DFT results

Crystal & Space group & Theory & Result \\
\hline
NaBa2O & I4/mcm & r2SCAN+rVV10 & mass per unit volume 2.94 g cm⁻³; E$_{hull}$ (compound itself excluded from the hull) 18 meV/atom; atomisation energy per atom 3.52 eV atom⁻¹; DOS at the Fermi level 0.68 per eV per atom \\
Ga4GeS4 & I-4 & DD-r2SCANH with spin-orbit coupling & bandgap difference (lowest direct − fundamental, DD-r2SCANH) 0.00 eV \\